Within DD-r2SCANH, monoclinic Ba2 Ca1 O4 Sr1 in P2/m (+5.4% shear strain between [100] and [010]) is found to have a calculated minimum vertical band gap of 4.811 eV.

Within PBE0, triclinic Cd1 Hg1 Se3 Te1 Zn2 in P1 is found to have a VRH shear modulus G of 21.31 GPa, a Young's modulus E in the Hill approximation of 56.39 GPa, a highest zone-center phonon frequency of the computed cell of 206.7 1/cm, a mixing energy relative to Cd2Zn2Se3Te and Hg2Zn2Se3Te in the C2 structure of 0.220 meV per atom, a Poisson's ratio (Hill) of 0.323 and a vL (polycrystal) of 3.643 km/s.

rhombohedral perovskite KNbO3 (+1.5% uniaxial strain along [1-100]) was studied in DFT-HSE06, where its calculated E_gap equals 3.38 eV.

Within DFT-PBEsol, CaSO4 in Pmn21 is found to have a bulk modulus B of 56 GPa. In experiments on CaSO4 (anhydrite, Cmcm), the bulk modulus is 56.1 GPa (adiabatic).

Within SevenNet-0 (machine-learned potential), tetragonal Ga1 Nb2 in I4/mmm (remark: without LO-TO splitting) is found to have a highest-frequency Γ mode without LO–TO splitting of 166 1/cm.

tetragonal Ag3 Pt4 Zn1 in I4/mmm (on the lattice of Mg3Pt4Zn) was studied in PET-OMAD-S (machine-learned potential) (remark: without LO-TO splitting), where its highest-frequency Γ mode without LO–TO splitting equals 227 1/cm.

Be4ZrTi in Immm (+1% biaxial strain in the (001) plane, other dimensions held) was studied in DFT-HSE06 (remark: without LO-TO splitting), where its highest-frequency Γ mode without LO–TO splitting equals 620 1/cm.

monoclinic Cd1 Pb4 Se3 Te2 in Cm was studied in DFT-r2SCAN, where its mean atomic volume equals 31.0 Å³/atom.

rhombohedral Mo1 V4 in R-3m (at 16 GPa) was studied in DFT-r2SCAN, where its mean atomic volume equals 12.8 Å³/atom.

CsLi2RhCl6 in R-3 was studied in DFT-r2SCAN, where its static dielectric constant κ equals 5.8.

rhombohedral ordered Cd0.4Hg0.6Te in R3m (-3% biaxial strain in the (0001) plane) was studied in Stillinger-Weber (force field) (remark: without LO-TO splitting), where its highest-frequency Γ mode without LO–TO splitting equals 203 1/cm.

Within TM, Ga3AlBP5 in R3m is found to have a hole effective mass (harmonic mean over directions) of 0.269 m_e.

Within DFT-PBEsol, Sr2MgCdAl8 in Immm is found to have a mean bond length at the Cd site for 12-fold coordination of 3.047 Å.

Within DFT-HSE06, orthorhombic Ba2 Bi1 Sb2 in Immm (remark: without LO-TO splitting) is found to have a highest-frequency Γ mode without LO–TO splitting of 126 1/cm.

Within OFR2, orthorhombic ordered Sn0.25Si0.75 in Pmmn is found to have a calculated minimum vertical band gap of 0.512 eV.

SrHfF6 in Fm-3m was studied in DFT (LDA) (remark: doubtful: it includes the strain energy of another functional's geometry), where its formation energy from the elements equals -4.08 eV atom⁻¹.

tetragonal La1 Mg1 Y1 in I4mm was studied in r2SCAN+SOC, where its N(E) within ~0.4 eV of EF equals 1.149 states/eV per atom.

monoclinic Mo1 Ni1 in P21/m was studied in DFT-PBEsol, where its electron-phonon resistivity at 300 K equals 18.8 micro-ohm cm.

orthorhombic Al1 N5 Sc2 Y2 in Immm was studied in PET-OMat-S (machine-learned potential), where its formation energy from the elements equals -1.57 eV atom⁻¹.

Within MACE-MPA-0 (machine-learned potential), tetragonal ordered Mg0.2Hg0.8Se in I-4 is found to have a mean atomic volume of 30.3 Å³/atom.

Within DFT-HSE06, double perovskite MgLa2GeO6 is found to have a calculated E_gap of 6.14 eV.

Within DFT-HSE06, monoclinic Li2 S1 Sn1 Te3 Zn1 in Cm (remark: doubtful: it includes the strain energy of another functional's geometry) is found to have a formation energy from the elements of -0.73 eV atom⁻¹.

Within DFT-PBEsol, In2C in P63/mmc is found to have a N(E) within ~0.2 eV of EF of 0.105 states/eV per atom.

Within SCAN, orthorhombic Al1 Au4 Ca2 Ga1 Mg2 in C222 (remark: doubtful) is found to have a N(E) within ~0.2 eV of EF of 0.421 states/eV per atom.

Fe6PbSi in P4/mmm was studied in DFT-PBEsol, where its magnetic moment equals 1.44 Bohr magnetons per atom.

hexagonal Al1 Cu6 Mg1 in P-6m2 was studied in PET-OMAD-S (machine-learned potential), where its C44 equals 43.32 GPa, its Poisson's ratio (Hill) equals 0.313, its vL (polycrystal) equals 5.065 km/s, its transverse sound velocity vt of the polycrystalline aggregate equals 2.643 km/s and its θD from elastic constants equals 380.7 K.

Within DFT (LDA), rhombohedral O1 P1 Y1 Zn1 in R-3m (+6.75% shear strain between [1-100] and [11-20]) is found to have a strain energy per atom of 14.13 meV per atom and a shear stress component of 4.269 GPa.

Within GAM, cubic Cd1 Pt3 in Pm-3m (+0.8% biaxial strain in the (001) plane) is found to have a N(E) within ~0.2 eV of EF of 1.044 states/eV per atom, a mean carrier speed at the Fermi energy of 3.720 10⁵ m/s, a strain energy per atom of 0.787 meV per atom and an average in-plane stress (σxx + σyy)/2 (tensile > 0) of 0.990 GPa.

orthorhombic ordered Ge0.5Si2.5C in Pmm2 (+2.4% uniaxial strain along [100]) was studied in DFT-PBEsol, where its mean atomic volume equals 14.8 Å³/atom.

Within DFT-PBEsol, ilmenite-type MgGeO3 in R-3 (-3% biaxial strain in the (10-10) plane) is found to have a strain energy per atom of 19.32 meV per atom and an average in-plane stress (σxx + σyy)/2 (tensile > 0) of -10.89 GPa.

tetragonal Cu1 Ni5 in P4/mmm was studied in DFT-r2SCAN, where its mean atomic volume equals 10.7 Å³/atom.

SrMgYWO6 in Cm was studied in DFT (LDA), where its N(E) within ~0.2 eV of EF equals 0.505 states/eV per atom.